Calculated properties

Compound, Case, Functional, Remark, Result
surface reaction RuCl(CO)3_ads → Ru(CO)3_ads + Cl_ads on single-crystal Ru(0001), -, r²SCAN+rVV10//rev-vdW-DF2, the same calculation in rev-vdW-DF2 missed its lab check, activation barrier from the adsorbed reactant 0.01 eV
"loss of one O atom from adsorbed MoO2Cl2 to the Mo(110) surface, leaving MoOCl2* and O*, at a CH3 precoverage of 7.1 per nm²", 1.12 nm² cell, rev-vdW-DF2, this method missed its lab check on clean surfaces' barriers; the saddle has no imaginary mode on a rigid slab, "activation barrier from the adsorbed reactant 0.21 eV; energy of the transition state relative to the gas-phase reactant -2.59 eV; energy of the transition state less that on the clean surface, both relative to the gas 2.11 eV"
the reaction OH* → H* + O* on Rh(111) precovered with 11.9 O per nm², 1.01 nm² cell, r²SCAN+rVV10//rev-vdW-DF2, the same calculation in rev-vdW-DF2 missed its lab check on clean surfaces' barriers; the slab's lower magnetic state isn't used, "activation barrier from the adsorbed reactant 1.47 eV; reverse activation barrier from the separately adsorbed products 1.02 eV; energy of the transition state less that on the clean surface, both relative to the gas 1.22 eV"
CH3NCH* dissociation into CH3NC* and H* on the Si-terminated C49-TiSi2(021) surface (a < c < b), -, r²SCAN+rVV10//rev-vdW-DF2, the same calculation in rev-vdW-DF2 missed its lab check, activation barrier from the adsorbed reactant 0.76 eV